{"compound": "As2 O2 S3 Sr2", "space_group": "C2/m, No. 12", "method": "MACE-MPA-0+D3(BJ) (machine-learned potential)", "wavenumber of the lowest-lying optical phonon at the Brillouin zone centre (negative if imaginary) [cm⁻¹]": -126.0}
{"compound": "Al3 N2 Sb1", "space_group": "P3m1, No. 156", "system": "in the unit cell of Al3N2As", "method": "PET-OMAD-S (machine-learned potential)", "wavenumber of the lowest-lying optical phonon at the Brillouin zone centre (negative if imaginary) [cm⁻¹]": -71.40}
{"compound": "Mg2 Se1 Te1", "space_group": "P3m1, No. 156", "method": "r²SCAN", "wavenumber of the lowest-lying optical phonon at the Brillouin zone centre (negative if imaginary) [cm⁻¹]": 51.08, "average lattice thermal conductivity at 300 K [W m-1 K-1]": 12.49, "lattice thermal conductivity κ⊥ (normal to c) at 300 K [W m-1 K-1]": 13.26, "lattice contribution to the c-axis thermal conductivity at 300 K [W m-1 K-1]": 10.95, "orientation-averaged phonon thermal conductivity at 300 K for isotopically pure material [W m-1 K-1]": 13.23}
{"compound": "Cu2 In1 Mg3", "space_group": "P4/mmm, No. 123", "method": "MACE-MPA-0 (machine-learned potential)", "wavenumber of the lowest-lying optical phonon at the Brillouin zone centre (negative if imaginary) [cm⁻¹]": 61.44}
{"compound": "Cu2 Lu1 O2 Sc1 Se2", "space_group": "P4mm, No. 99", "method": "HSE06", "wavenumber of the lowest-lying optical phonon at the Brillouin zone centre (negative if imaginary) [cm⁻¹]": 38.68}
{"compound": "Heusler MgPd2In", "system": "in the unit cell of TiPd2In", "method": "HSE06", "wavenumber of the lowest-lying optical phonon at the Brillouin zone centre (negative if imaginary) [cm⁻¹]": 111.2}
{"compound": "Cu2 Pd1 Sn4", "space_group": "R-3m, No. 166", "method": "PBEsol", "wavenumber of the lowest-lying optical phonon at the Brillouin zone centre (negative if imaginary) [cm⁻¹]": 60.03}
{"compound": "ZnBiP", "space_group": "I212121", "method": "LDA", "wavenumber of the lowest-lying optical phonon at the Brillouin zone centre (negative if imaginary) [cm⁻¹]": 55.32}
{"compound": "Ag1 Ca1 Sn3", "space_group": "I4mm, No. 107", "system": "in the unit cell of BaAgSn3", "method": "PBEsol", "wavenumber of the lowest-lying optical phonon at the Brillouin zone centre (negative if imaginary) [cm⁻¹]": 16.09}
{"compound": "Hf1 O4 Sn1", "space_group": "Cmmm, No. 65", "method": "PET-OMAD-S (machine-learned potential)", "wavenumber of the lowest-lying optical phonon at the Brillouin zone centre (negative if imaginary) [cm⁻¹]": 46.67}
{"compound": "Au4 Nb1", "space_group": "I4/m, No. 87", "system": "-2.4% [001] uniaxial strain, lateral dimensions fixed", "method": "PET-OMat-S (machine-learned potential)", "wavenumber of the lowest-lying optical phonon at the Brillouin zone centre (negative if imaginary) [cm⁻¹]": 75.46}
{"compound": "orthorhombic GdScO3", "system": "uniaxially strained by -3% along [001]", "method": "r²SCAN", "wavenumber of the lowest-lying optical phonon at the Brillouin zone centre (negative if imaginary) [cm⁻¹]": 86.95}
{"compound": "Ge1 Mg1 Se2", "space_group": "P-3m1, No. 164", "method": "PBEsol", "wavenumber of the lowest-lying optical phonon at the Brillouin zone centre (negative if imaginary) [cm⁻¹]": 71.36}
{"compound": "L12 Pt3Ag", "system": "under biaxial strain of +2.4% in the (001) plane, other dimensions fixed", "method": "SevenNet-l3i5 (machine-learned potential)", "wavenumber of the lowest-lying optical phonon at the Brillouin zone centre (negative if imaginary) [cm⁻¹]": 80.54}
{"compound": "L12 NbIr3", "system": "uniaxially strained by +1% along [110]", "method": "PET-MAD-S 1.6 (machine-learned potential)", "wavenumber of the lowest-lying optical phonon at the Brillouin zone centre (negative if imaginary) [cm⁻¹]": 120.7}
{"compound": "Cu2 In1 La1 O4", "space_group": "P-3m1, No. 164", "system": "biaxially strained by -3% in the (0001) plane", "method": "SevenNet-0 (machine-learned potential)", "wavenumber of the lowest-lying optical phonon at the Brillouin zone centre (negative if imaginary) [cm⁻¹]": 27.60}